DFT results

At the DFT-PBEsol level, Mg2GeSiN4 in Pc (+3% shear strain between [100] and [010]) shows a calculated minimum direct energy gap of 3.586 eV.